Compound  Space group  Method  Result
Mg₃Rh₄B₂  No. 10  r²SCAN  compression modulus 139 GPa
Sc₂ZrS  No. 160  r²SCAN  Im ε_inter at ħω = 3 eV 10; Im ε_inter at ħω = 5 eV 6.6